Relaxed structures from a DFT study of a free-standing (111) film of 6 cation layers cut from polar orthorhombic (Pca21) ZrO2; polar axis c, with 1 × (OH⁻ added on the positive face and H⁺ added on the negative face), doped with 1 Al for Zr and 1 interstitial H per 46 Å² cell

They can include metastable forms, forms that only their symmetry keeps from distorting, and reference structures, such as a clean host or a free molecule. Many lattices were held, and may come from another functional. Learned potentials proposed many of the starting structures, and made any amorphous part.

A film (1 Al, 3 H, 49 O and 23 Zr atoms), relaxed in r2SCAN+rVV10:
76
Lattice="7.1749 0 0 3.5716 6.3778 0 0 0 32.6" pbc="T T F"
H 5.685 5.346 7.014
O 5.682 4.594 7.616
O 0.725 0.346 8.098
O 8.738 5.734 8.106
O 3.651 2.534 8.276
Zr 3.617 4.904 8.762
Zr 5.254 1.293 9.017
Zr 1.829 1.731 9.037
O 6.899 2.602 9.031
Zr 7.202 4.66 9.136
O 3.353 0.302 9.675
O 9.118 3.755 9.799
O 5.029 4.689 10.132
O 6.361 0.014 10.287
O 4.644 2.058 10.958
O 1.578 1.438 11.055
O 7.248 4.631 11.335
Zr 3.477 0.449 11.823
Zr 5.357 3.703 11.934
Zr 8.845 3.386 11.989
Zr 7.176 0.224 12.107
O 3.339 4.494 12.251
O 6.97 2.294 12.636
O 5.47 5.793 12.797
O 5.151 0.172 12.922
O 2.859 2.012 13.17
O 5.167 3.452 14.034
O 8.206 4.067 13.955
O 7.24 0.274 14.371
Zr 7.036 2.462 14.771
Zr 8.943 5.719 14.888
Zr 5.239 5.386 14.967
O 3.362 0.129 15.104
Zr 3.566 2.263 15.063
O 3.364 4.311 15.624
O 5.432 1.442 15.731
O 1.566 2.163 15.86
O 6.436 4.037 16.146
O 8.735 5.492 16.99
O 4.653 6.062 16.95
O 3.628 2.285 17.346
Zr 1.753 1.38 17.85
Zr 3.439 4.481 17.76
Zr 5.245 1.029 17.906
O 6.946 2.136 18.005
Zr 7.107 4.277 18.036
O 6.933 6.338 18.598
O 8.979 3.494 18.685
O 5.135 4.13 18.853
O 10.033 6.066 19.096
O 4.77 1.664 19.908
O 1.552 1.208 19.982
O 7.155 4.266 20.337
Zr 3.457 0.143 20.678
Zr 8.802 3.087 20.894
Zr 5.282 3.378 20.898
O 3.346 4.17 20.933
Zr 10.607 6.348 21.007
O 5.346 5.6 21.543
O 6.854 1.954 21.723
O 8.678 6.061 21.806
O 3.115 1.788 21.987
O 8.394 3.626 22.833
O 5.211 3.555 23.176
Al 5.215 5.349 23.326
O 3.581 6.065 23.345
Zr 7.008 2.186 23.84
Zr 8.747 5.357 23.829
Zr 3.395 1.971 23.937
O 6.751 6.069 23.851
O 5.245 1.167 24.483
O 1.547 1.578 24.596
O 2.94 3.904 24.949
O 7.422 3.874 25.192
H 2.272 3.599 25.586
H 6.699 4.375 25.581

A film (1 Al, 3 H, 49 O and 23 Zr atoms), relaxed in r2SCAN+rVV10:
76
Lattice="7.1749 0 0 3.5716 6.3778 0 0 0 32.8" pbc="T T F"
H 5.657 5.368 7.024
O 5.654 4.612 7.623
O 0.699 0.365 8.103
O 8.709 5.756 8.112
O 3.62 2.552 8.281
Zr 3.587 4.927 8.77
Zr 5.222 1.313 9.024
Zr 1.8 1.75 9.045
O 6.869 2.621 9.04
Zr 7.172 4.68 9.144
O 3.323 0.321 9.684
O 9.089 3.775 9.806
O 5 4.708 10.14
O 6.333 0.035 10.295
O 4.613 2.078 10.968
O 1.55 1.457 11.064
O 7.219 4.651 11.343
Zr 3.447 0.469 11.833
Zr 5.328 3.723 11.944
Zr 8.817 3.405 11.998
Zr 7.148 0.244 12.116
O 3.311 4.514 12.261
O 6.941 2.315 12.643
O 5.442 5.811 12.807
O 5.122 0.192 12.932
O 2.828 2.031 13.183
O 5.139 3.469 14.046
O 8.177 4.088 13.963
O 7.212 0.295 14.376
Zr 7.009 2.482 14.779
Zr 8.916 5.739 14.895
Zr 5.21 5.406 14.98
O 3.336 0.149 15.117
Zr 3.539 2.282 15.078
O 3.335 4.33 15.631
O 5.408 1.457 15.747
O 1.535 2.193 15.878
O 6.414 4.057 16.154
O 4.614 6.093 16.945
O 8.708 5.5 17.004
O 3.601 2.302 17.356
Zr 3.404 4.498 17.768
Zr 5.217 1.039 17.92
Zr 1.722 1.4 17.865
O 6.909 2.161 18.028
Zr 7.1 4.286 18.039
O 6.898 6.345 18.598
O 8.955 3.504 18.724
O 5.117 4.189 18.844
O 10.036 6.094 19.097
O 4.705 1.687 19.9
O 1.524 1.205 19.995
O 7.125 4.27 20.372
Zr 3.359 0.138 20.672
Zr 5.26 3.371 20.841
O 3.329 4.165 20.912
Zr 8.775 3.118 21.005
Zr 10.654 6.312 21.006
O 5.332 5.575 21.698
O 8.662 6.128 21.663
O 6.986 1.936 21.76
O 2.979 1.75 22.01
O 5.1 3.286 22.941
O 8.45 3.774 23.081
O 3.346 5.885 23.339
Al 8.696 5.61 23.38
Zr 7.004 2.119 23.825
Zr 5.158 5.103 23.828
O 6.979 6.013 23.827
Zr 3.434 1.841 23.931
O 5.297 1.078 24.37
O 1.527 1.305 24.556
O 3.738 3.664 25.113
O 6.432 3.697 25.168
H 3.01 3.983 25.654
H 5.771 3.338 25.776

A film (1 Al, 3 H, 49 O and 23 Zr atoms), relaxed in r2SCAN+rVV10:
76
Lattice="7.1749 0 0 3.5716 6.3778 0 0 0 32.8" pbc="T T F"
H 5.685 5.349 6.995
O 5.683 4.594 7.594
O 0.725 0.345 8.076
O 8.74 5.733 8.082
O 3.652 2.532 8.253
Zr 3.618 4.904 8.742
Zr 5.256 1.291 8.994
Zr 1.831 1.73 9.016
O 6.9 2.602 9.011
Zr 7.204 4.66 9.113
O 3.355 0.301 9.652
O 9.12 3.753 9.777
O 5.03 4.689 10.113
O 6.36 0.014 10.268
O 4.641 2.059 10.938
O 1.58 1.435 11.034
O 7.251 4.632 11.312
Zr 3.478 0.449 11.802
Zr 5.36 3.702 11.914
Zr 8.846 3.385 11.97
Zr 7.181 0.224 12.087
O 3.34 4.493 12.234
O 6.972 2.295 12.611
O 5.476 5.788 12.779
O 5.151 0.176 12.904
O 2.853 2.008 13.153
O 8.2 4.071 13.933
O 5.168 3.443 14.016
O 7.245 0.277 14.342
Zr 7.038 2.463 14.753
Zr 8.949 5.722 14.862
Zr 3.573 2.258 15.044
Zr 5.242 5.384 14.951
O 3.364 0.13 15.092
O 3.359 4.311 15.584
O 5.443 1.431 15.723
O 1.561 2.179 15.855
O 6.432 4.033 16.134
O 4.62 6.082 16.909
O 8.738 5.473 16.973
O 3.637 2.285 17.304
Zr 3.429 4.475 17.714
Zr 1.765 1.373 17.835
Zr 5.232 1.021 17.902
O 6.931 2.14 18.048
Zr 7.155 4.276 18.017
O 6.92 6.323 18.555
O 9.015 3.459 18.695
O 5.129 4.179 18.802
O 10.031 6.055 19.078
O 4.63 1.679 19.877
O 1.587 1.153 19.965
O 7.213 4.3 20.288
Zr 3.412 0.113 20.688
Zr 5.336 3.378 20.756
Zr 3.538 6.317 20.946
Zr 8.813 3.043 20.969
O 3.319 4.148 21.033
O 6.893 1.963 21.496
O 5.344 5.487 21.61
O 8.725 6.096 21.756
O 2.888 1.621 22.133
O 5.207 3.22 22.822
O 8.123 3.694 22.922
O 0.064 0.115 23.282
Zr 6.858 2.151 23.621
Zr 8.857 5.486 23.718
Al 3.278 1.308 23.832
Zr 4.964 4.901 23.802
O 6.726 5.917 24.048
O 5.026 1.154 24.317
O 1.828 1.902 24.739
O 3.149 4.434 24.659
H 2.052 2.807 25.027
O 6.207 3.561 25.165
H 5.676 3.073 25.805

A film (1 Al, 3 H, 49 O and 23 Zr atoms), relaxed in r2SCAN+rVV10:
76
Lattice="7.1749 0 0 3.5716 6.3778 0 0 0 32" pbc="T T F"
H 5.734 5.322 6.997
O 5.731 4.569 7.6
O 0.774 0.322 8.08
O 8.789 5.71 8.088
O 3.7 2.509 8.258
Zr 3.665 4.881 8.746
Zr 5.304 1.269 8.999
Zr 1.879 1.706 9.02
O 6.948 2.578 9.015
Zr 7.252 4.637 9.119
O 3.403 0.278 9.657
O 9.169 3.73 9.782
O 5.079 4.667 10.116
O 9.981 6.369 10.271
O 4.692 2.035 10.941
O 1.629 1.413 11.038
O 7.299 4.608 11.316
Zr 3.527 0.426 11.806
Zr 5.408 3.68 11.916
Zr 8.897 3.362 11.972
Zr 7.229 0.201 12.09
O 3.39 4.47 12.236
O 7.021 2.272 12.615
O 5.523 5.767 12.781
O 5.202 0.15 12.905
O 2.907 1.987 13.154
O 8.253 4.045 13.935
O 5.219 3.425 14.017
O 7.293 0.253 14.347
Zr 7.088 2.439 14.752
Zr 8.997 5.696 14.865
Zr 3.622 2.239 15.047
Zr 5.29 5.363 14.951
O 3.414 0.107 15.091
O 3.413 4.289 15.597
O 5.489 1.411 15.714
O 1.616 2.146 15.847
O 6.485 4.014 16.129
O 4.68 6.052 16.919
O 8.786 5.45 16.972
O 3.685 2.267 17.317
Zr 3.484 4.46 17.736
Zr 1.808 1.356 17.825
Zr 5.298 0.999 17.889
O 6.995 2.12 17.997
Zr 7.185 4.248 18.012
O 6.971 6.313 18.553
O 9.051 3.446 18.694
O 5.193 4.141 18.816
O 10.074 6.044 19.079
O 4.785 1.64 19.866
O 1.571 1.128 19.971
O 7.212 4.252 20.31
Zr 3.497 0.103 20.647
Zr 5.352 3.367 20.815
Zr 8.854 3.035 20.928
O 3.429 4.172 20.926
Zr 3.55 6.325 20.982
O 6.879 2 21.63
O 5.44 5.574 21.739
O 8.711 5.938 21.735
O 3.126 1.692 21.919
O 8.838 3.472 22.936
O 5.213 3.301 23.023
O 7.118 0.119 23.245
Al 6.348 1.838 23.421
Zr 3.33 2.378 23.798
Zr 5.16 5.317 23.84
Zr 8.889 5.358 23.764
O 4.855 1.018 24.08
O 7.037 5.014 24.446
O 2.081 0.945 24.654
O 3.437 4.335 24.659
H 1.224 1.49 24.858
O 7.164 2.308 24.902
H 7.226 3.271 25.003

A film (1 Al, 3 H, 49 O and 23 Zr atoms), relaxed in r2SCAN+rVV10:
76
Lattice="7.1749 0 0 3.5716 6.3778 0 0 0 32.9" pbc="T T F"
H 5.776 5.426 7.024
O 5.777 4.662 7.613
O 0.841 0.416 8.075
O 8.823 5.815 8.096
O 3.737 2.61 8.26
Zr 3.712 4.987 8.754
Zr 5.335 1.381 9.006
Zr 1.919 1.811 9.021
O 6.996 2.673 9.009
Zr 7.295 4.734 9.13
O 3.442 0.376 9.67
O 9.211 3.836 9.795
O 5.112 4.761 10.138
O 6.47 0.085 10.25
O 4.747 2.14 10.942
O 1.67 1.527 11.042
O 7.331 4.69 11.334
Zr 3.562 0.52 11.811
Zr 8.931 3.457 11.986
Zr 5.44 3.785 11.956
Zr 7.278 0.296 12.061
O 3.425 4.565 12.27
O 7.053 2.351 12.63
O 5.549 5.883 12.767
O 5.253 0.238 12.866
O 2.995 2.088 13.15
O 8.293 4.101 13.967
O 5.341 3.596 14.099
O 7.336 0.333 14.333
Zr 7.113 2.491 14.757
Zr 9.079 5.774 14.811
Zr 5.288 5.489 15.019
O 3.463 0.112 15.056
Zr 3.623 2.282 15.073
O 3.447 4.285 15.597
O 5.49 1.547 15.697
O 1.61 2.109 15.799
O 6.702 4.15 16.414
H 7.453 4.793 16.417
O 8.895 5.586 16.828
O 4.614 6.07 16.92
O 3.564 2.191 17.345
Zr 1.656 1.373 17.845
Zr 3.332 4.423 17.757
Zr 5.17 0.939 17.916
O 6.84 2.116 18.101
Al 6.887 4.025 18.362
O 8.819 3.487 18.592
O 6.993 5.988 18.551
O 5.054 4.042 18.809
O 10.005 5.994 19.083
O 1.57 1.027 19.923
O 4.533 1.527 19.879
O 7.068 4.079 20.274
Zr 6.938 6.3 20.614
Zr 5.221 3.186 20.806
Zr 8.711 2.929 20.922
O 3.25 4.004 20.959
Zr 3.492 6.176 20.961
O 6.838 1.78 21.532
O 5.321 5.332 21.626
O 8.648 5.928 21.716
O 2.82 1.545 22.068
O 5.076 3.04 22.898
O 8.088 3.551 22.853
O 3.535 6.205 23.23
Zr 6.915 1.938 23.736
Zr 8.804 5.321 23.68
Zr 5.052 4.868 23.75
Zr 3.305 1.838 23.964
O 6.778 5.9 24.031
O 5.178 0.955 24.468
O 3.166 3.986 24.458
O 1.447 1.597 24.719
O 6.164 3.49 25.108
H 6.662 3.778 25.876

A film (1 Al, 3 H, 49 O and 23 Zr atoms), relaxed in r2SCAN+rVV10:
76
Lattice="7.1749 0 0 3.5716 6.3778 0 0 0 32.9" pbc="T T F"
H 5.843 5.472 6.981
O 5.837 4.717 7.581
O 0.912 0.5 8.118
O 8.868 5.932 8.105
O 3.786 2.65 8.321
Zr 3.749 5.077 8.769
Zr 5.368 1.44 9.054
Zr 1.97 1.885 9.108
O 7.016 2.734 9.098
Zr 7.33 4.8 9.109
O 3.482 0.416 9.725
O 9.225 3.928 9.752
O 5.188 4.815 10.099
O 6.56 0.145 10.286
O 4.771 2.147 11.027
O 1.801 1.657 11.166
O 7.385 4.749 11.343
Zr 3.589 0.534 11.855
Zr 5.537 3.82 11.892
Zr 7.267 0.306 12.149
Zr 8.927 3.555 12.087
O 3.485 4.527 12.21
O 7.094 2.323 12.663
O 5.553 5.974 12.793
O 5.243 0.148 12.889
O 3.169 2.182 13.493
H 3.902 2.844 13.494
O 5.369 3.627 13.911
O 8.24 4.114 13.981
O 7.21 0.237 14.424
Zr 6.976 2.465 14.825
Zr 8.886 5.774 14.927
Zr 5.216 5.362 15.008
O 3.314 0.161 15.196
Al 3.353 2.073 15.443
O 3.46 4.033 15.631
O 5.302 1.514 15.688
O 1.522 2.097 15.889
O 6.463 4.025 16.171
O 8.769 5.426 16.984
O 4.559 5.974 16.959
O 3.544 2.125 17.356
Zr 3.41 4.342 17.716
Zr 5.199 0.948 17.937
Zr 1.686 1.257 17.883
O 6.891 2.051 18.047
Zr 7.12 4.194 18.061
O 6.893 6.213 18.602
O 8.965 3.374 18.718
O 5.102 4.033 18.826
O 9.995 5.973 19.114
O 4.611 1.583 19.913
O 1.546 1.05 19.998
O 7.155 4.206 20.32
Zr 3.391 0.025 20.717
Zr 5.299 3.265 20.833
Zr 8.754 2.976 20.961
O 3.299 4.056 21.031
Zr 3.501 6.223 20.981
O 6.875 1.86 21.568
O 5.351 5.387 21.664
O 8.679 6.023 21.786
O 2.857 1.599 22.112
O 5.117 3.096 22.936
O 8.135 3.618 22.903
O 3.575 6.273 23.273
Zr 8.845 5.386 23.733
Zr 6.956 2.004 23.775
Zr 5.088 4.927 23.785
Zr 3.352 1.907 24.018
O 6.815 5.967 24.064
O 5.218 1.022 24.526
O 3.216 4.049 24.51
O 1.494 1.668 24.763
O 6.205 3.557 25.145
H 6.697 3.842 25.919

A film (1 Al, 3 H, 49 O and 23 Zr atoms), relaxed in r2SCAN+rVV10:
76
Lattice="7.1749 0 0 3.5716 6.3778 0 0 0 32.9" pbc="T T F"
H 5.783 5.407 6.977
O 5.789 4.644 7.566
O 0.819 0.379 8.093
O 8.833 5.798 8.089
O 3.756 2.576 8.253
Zr 3.725 4.932 8.748
Zr 5.371 1.338 8.993
Zr 1.922 1.79 9.001
O 7.012 2.643 8.954
Zr 7.289 4.694 9.095
O 3.436 0.344 9.634
O 9.213 3.813 9.755
O 5.147 4.676 10.082
O 6.453 0.07 10.303
O 1.658 1.544 11.025
O 4.758 2.115 10.951
O 7.358 4.641 11.317
Zr 3.604 0.495 11.723
Zr 8.925 3.424 11.97
Zr 5.432 3.792 11.973
Zr 7.274 0.262 12.132
O 3.412 4.518 12.207
O 5.565 5.9 12.575
O 7.003 2.309 12.707
O 5.208 0.15 12.959
O 2.989 2.015 13.163
H 2.752 0.003 14.019
O 8.335 4.012 13.999
O 5.208 3.659 14.089
O 0.217 0.11 14.428
Zr 6.991 2.521 14.801
Zr 9.067 5.689 14.853
O 6.621 6.335 14.961
Zr 3.509 2.313 15.055
Al 5.067 5.22 15.32
O 5.325 1.374 15.631
O 3.41 4.28 15.698
O 1.522 2.208 15.914
O 6.303 4.025 16.214
O 8.684 5.451 16.957
O 4.612 6.015 16.979
O 3.595 2.215 17.346
Zr 1.709 1.324 17.849
Zr 3.387 4.427 17.819
Zr 5.181 0.971 17.919
O 6.877 2.081 18.027
Zr 7.089 4.24 18.038
O 6.893 6.274 18.598
O 8.947 3.415 18.725
O 5.084 4.119 18.876
O 9.957 6.01 19.122
O 4.611 1.631 19.912
O 1.53 1.089 19.987
O 7.147 4.251 20.319
Zr 3.385 0.073 20.708
Zr 5.294 3.306 20.845
Zr 8.74 3.017 20.957
O 3.287 4.105 21.028
Zr 10.678 6.273 20.996
O 6.872 1.905 21.577
O 5.348 5.435 21.676
O 8.673 6.073 21.787
O 2.849 1.645 22.109
O 5.107 3.143 22.944
O 8.124 3.666 22.904
O 3.568 6.319 23.27
Zr 8.836 5.432 23.732
Zr 6.951 2.052 23.783
Zr 5.081 4.975 23.792
Zr 3.346 1.951 24.016
O 6.808 6.016 24.072
O 5.212 1.069 24.528
O 3.207 4.097 24.511
O 1.488 1.712 24.765
O 6.2 3.605 25.152
H 6.694 3.894 25.923

A film (1 Al, 3 H, 49 O and 23 Zr atoms), relaxed in r2SCAN+rVV10:
76
Lattice="7.1749 0 0 3.5716 6.3778 0 0 0 32.8" pbc="T T F"
H 5.702 5.379 6.999
O 5.697 4.624 7.598
O 0.745 0.379 8.07
O 8.745 5.778 8.088
O 3.658 2.564 8.254
Zr 3.628 4.944 8.741
Zr 5.253 1.33 8.995
Zr 1.836 1.765 9.021
O 6.905 2.634 9.021
Zr 7.211 4.695 9.125
O 3.362 0.335 9.667
O 9.126 3.792 9.777
O 5.039 4.72 10.11
O 6.387 0.054 10.26
O 4.643 2.091 10.943
O 1.59 1.474 11.039
O 7.257 4.667 11.327
Zr 3.484 0.491 11.819
Zr 5.366 3.73 11.914
Zr 8.856 3.416 11.981
Zr 7.181 0.263 12.079
O 3.346 4.532 12.234
O 6.98 2.327 12.624
O 5.47 5.821 12.774
O 5.179 0.211 12.885
O 2.842 2.041 13.177
O 8.238 4.095 13.946
O 5.157 3.484 13.998
O 7.261 0.315 14.401
Zr 7.015 2.501 14.769
Zr 5.268 5.413 14.902
Zr 8.951 5.761 14.853
O 3.378 0.153 15.02
Zr 3.511 2.285 15.109
O 5.396 1.484 15.713
O 3.477 4.374 15.681
O 1.499 2.289 15.927
O 6.401 4.092 16.097
O 8.757 5.462 16.903
O 4.861 6.293 17.083
O 3.48 2.146 17.336
H 5.549 5.96 17.694
Al 1.574 1.682 17.777
Zr 3.388 4.429 17.769
Zr 5.165 1.006 17.873
O 6.924 2.086 17.977
Zr 7.173 4.204 17.968
O 8.985 3.398 18.613
O 7.069 6.148 18.588
O 5.141 4.128 18.711
O 9.989 5.993 19.02
O 1.621 1.106 19.723
O 4.664 1.639 19.842
O 7.195 4.187 20.237
Zr 3.435 0.051 20.6
Zr 5.355 3.3 20.74
Zr 8.81 2.967 20.833
O 3.35 4.084 20.87
Zr 3.574 6.278 20.852
O 6.957 1.87 21.469
O 5.394 5.431 21.54
O 8.744 6.049 21.66
O 2.869 1.622 21.994
O 5.172 3.125 22.814
O 8.193 3.635 22.801
O 3.63 6.296 23.159
Zr 8.897 5.411 23.598
Zr 7.019 2.029 23.67
Zr 5.139 4.956 23.673
Zr 3.397 1.932 23.901
O 6.867 5.993 23.935
O 5.265 1.054 24.402
O 3.274 4.068 24.39
O 1.55 1.679 24.662
O 6.256 3.586 25.033
H 6.752 3.879 25.801

A film (1 Al, 3 H, 49 O and 23 Zr atoms), relaxed in r2SCAN+rVV10:
76
Lattice="7.1749 0 0 3.5716 6.3778 0 0 0 33.3" pbc="T T F"
H 6.853 5.291 6.98
O 6.348 4.936 7.717
H 5.058 5.822 8.1
O 3.542 2.112 8.508
O 0.809 0.001 8.589
O 8.901 5.778 8.681
O 6.973 2.518 9.303
Zr 5.162 1.354 9.447
Zr 1.843 1.658 9.447
Zr 7.287 4.629 9.498
Al 3.295 5.179 9.665
O 3.334 0.212 10.172
O 9.228 3.763 10.176
O 4.898 4.511 10.34
O 6.384 0.112 10.796
O 4.585 2.041 11.379
O 1.583 1.466 11.48
O 7.215 4.582 11.721
Zr 5.288 3.753 12.24
Zr 3.467 0.437 12.265
Zr 8.834 3.393 12.416
Zr 7.185 0.296 12.605
O 3.32 4.527 12.633
O 6.944 2.322 13.06
O 5.451 5.792 13.195
O 5.138 0.184 13.365
O 2.817 2.02 13.602
O 5.132 3.46 14.43
O 8.195 4.087 14.374
O 7.232 0.294 14.807
Zr 7.004 2.496 15.19
Zr 8.922 5.735 15.319
Zr 5.22 5.377 15.385
O 3.336 0.14 15.522
Zr 3.552 2.28 15.481
O 3.339 4.327 16.036
O 5.416 1.449 16.163
O 1.533 2.198 16.294
O 6.405 4.048 16.568
O 8.71 5.491 17.418
O 4.613 6.083 17.357
O 3.611 2.304 17.749
Zr 3.412 4.495 18.172
Zr 5.211 1.043 18.342
Zr 1.739 1.389 18.261
O 6.911 2.158 18.478
Zr 7.119 4.295 18.458
O 6.906 6.348 18.999
O 8.98 3.479 19.129
O 5.11 4.184 19.257
O 9.999 6.079 19.522
O 4.624 1.707 20.321
O 1.559 1.158 20.397
O 7.174 4.327 20.714
Zr 3.405 0.146 21.115
Zr 5.316 3.383 21.241
Zr 8.768 3.088 21.359
O 3.312 4.177 21.437
Zr 10.702 6.343 21.397
O 6.894 1.98 21.973
O 5.372 5.503 22.076
O 8.696 6.148 22.189
O 2.868 1.717 22.516
O 5.13 3.213 23.342
O 8.144 3.741 23.304
O 0.021 0.014 23.673
Zr 8.859 5.505 24.134
Zr 6.973 2.125 24.18
Zr 5.105 5.044 24.193
Zr 3.369 2.024 24.422
O 6.831 6.088 24.476
O 5.236 1.14 24.932
O 3.231 4.17 24.914
O 1.509 1.79 25.166
O 6.221 3.676 25.552
H 6.719 3.966 26.32

A film (1 Al, 3 H, 49 O and 23 Zr atoms), relaxed in r2SCAN+rVV10:
76
Lattice="7.1749 0 0 3.5716 6.3778 0 0 0 32.4" pbc="T T F"
H 5.343 5.912 6.978
H 7.777 1.707 7.248
O 5.396 4.959 7.212
O 1.224 1.06 7.599
O 8.849 5.682 7.636
O 3.702 2.628 7.99
O 6.533 2.753 8.331
Zr 3.502 4.718 8.38
Zr 5.24 1.254 8.585
Zr 7.078 4.638 8.632
Al 2.254 1.817 8.824
O 3.371 0.315 9.181
O 9.039 3.603 9.305
O 4.996 4.732 9.73
O 10.011 6.376 9.76
O 4.654 2.018 10.531
O 1.651 1.419 10.551
O 7.248 4.596 10.816
Zr 3.485 0.402 11.364
Zr 8.837 3.328 11.517
Zr 5.366 3.673 11.472
Zr 7.241 0.187 11.599
O 3.332 4.457 11.767
O 6.992 2.245 12.142
O 5.497 5.742 12.343
O 5.183 0.123 12.427
O 2.849 1.965 12.718
O 8.185 4.034 13.477
O 5.179 3.397 13.561
O 7.269 0.238 13.877
Zr 7.054 2.413 14.295
Zr 8.972 5.68 14.392
Zr 5.259 5.341 14.504
O 3.384 0.086 14.637
Zr 3.588 2.216 14.595
O 3.373 4.271 15.13
O 5.461 1.383 15.263
O 1.573 2.137 15.4
O 6.432 3.981 15.681
O 8.751 5.428 16.51
O 4.639 6.036 16.46
O 3.653 2.245 16.851
Zr 3.446 4.436 17.27
Zr 5.252 0.974 17.44
Zr 1.78 1.332 17.376
O 6.949 2.095 17.586
Zr 7.155 4.234 17.556
O 6.944 6.287 18.097
O 9.02 3.416 18.231
O 5.143 4.132 18.363
O 10.03 6.014 18.626
O 4.66 1.644 19.422
O 1.597 1.095 19.501
O 7.212 4.265 19.816
Zr 3.444 0.082 20.217
Zr 5.353 3.321 20.341
Zr 8.804 3.026 20.466
O 3.348 4.115 20.545
Zr 3.563 6.279 20.5
O 6.931 1.916 21.075
O 5.41 5.441 21.179
O 8.733 6.085 21.294
O 2.904 1.652 21.62
O 5.168 3.149 22.444
O 8.18 3.678 22.407
O 3.63 6.329 22.776
Zr 8.896 5.442 23.239
Zr 7.01 2.061 23.283
Zr 5.142 4.98 23.296
Zr 3.405 1.96 23.525
O 6.867 6.024 23.585
O 5.273 1.077 24.032
O 3.267 4.106 24.014
O 1.546 1.728 24.27
O 6.256 3.611 24.655
H 6.754 3.902 25.422

A film (1 Al, 3 H, 49 O and 23 Zr atoms), relaxed in r2SCAN+rVV10:
76
Lattice="7.1749 0 0 3.5716 6.3778 0 0 0 33.4" pbc="T T F"
H 6.746 4.944 7.018
O 6.268 4.866 7.847
H 5.315 6.136 8.152
O 0.922 0.161 8.543
O 3.946 2.809 8.605
O 8.855 5.73 8.603
Zr 3.445 4.654 9.292
Zr 4.981 1.364 9.473
O 6.83 2.501 9.515
Zr 7.288 4.614 9.614
Al 0.754 1.199 9.944
O 3.467 0.194 10.233
O 9.118 3.79 10.359
O 5.104 4.614 10.488
O 6.609 0.169 10.68
O 1.56 1.388 11.504
O 4.588 2.055 11.453
O 7.23 4.579 11.878
Zr 3.443 0.42 12.289
Zr 5.352 3.705 12.373
Zr 8.841 3.34 12.452
Zr 7.166 0.201 12.669
O 3.334 4.49 12.668
O 6.952 2.269 13.123
O 5.442 5.774 13.291
O 5.144 0.13 13.379
O 2.817 1.989 13.653
O 5.141 3.432 14.504
O 8.207 4.041 14.452
O 7.217 0.252 14.872
Zr 7.014 2.455 15.254
Zr 8.91 5.698 15.373
Zr 3.544 2.247 15.54
Zr 5.219 5.353 15.461
O 3.341 0.11 15.585
O 3.342 4.29 16.103
O 5.411 1.422 16.22
O 1.537 2.148 16.357
O 6.412 4.015 16.632
O 4.614 6.049 17.426
O 8.713 5.457 17.477
O 3.61 2.268 17.814
Zr 3.411 4.459 18.235
Zr 1.742 1.354 18.331
Zr 5.212 1.008 18.4
O 6.912 2.121 18.539
Zr 7.12 4.26 18.522
O 6.907 6.311 19.062
O 8.98 3.442 19.193
O 5.11 4.148 19.322
O 9.996 6.042 19.586
O 4.623 1.669 20.384
O 1.559 1.12 20.462
O 7.175 4.289 20.778
Zr 3.406 0.107 21.179
Zr 5.317 3.344 21.304
Zr 8.767 3.048 21.425
O 3.311 4.138 21.502
Zr 10.7 6.304 21.46
O 6.894 1.94 22.037
O 5.372 5.464 22.14
O 8.696 6.109 22.254
O 2.867 1.677 22.581
O 5.13 3.172 23.406
O 8.144 3.702 23.368
O 3.592 6.352 23.737
Zr 6.972 2.085 24.245
Zr 8.859 5.465 24.199
Zr 5.104 5.004 24.255
Zr 3.369 1.983 24.486
O 6.83 6.048 24.54
O 5.236 1.1 24.997
O 3.23 4.129 24.976
O 1.509 1.75 25.23
O 6.221 3.637 25.615
H 6.718 3.928 26.382
